gaseous RuF2(CO)4 (name: tetracarbonyldifluororuthenium) was studied in ωB97M-V//ωB97X-D3(BJ), where its contribution of ruthenium 4d atomic orbitals to the molecular orbital holding the excess electron in the dissociated anion equals 46 %, its contribution of carbon 2p atomic orbitals to the molecular orbital holding the excess electron in the dissociated anion equals 18 %, its contribution of carbon 2s atomic orbitals to the molecular orbital holding the excess electron in the dissociated anion equals 14 %, its contribution of oxygen 2p atomic orbitals to the molecular orbital holding the excess electron in the dissociated anion equals 8 %, its contribution of fluorine 2p atomic orbitals to the molecular orbital holding the excess electron in the dissociated anion equals 8 % and its excess-electron orbital weight outside the occupied shells of the isolated atoms (dissociated anion) equals 5 %.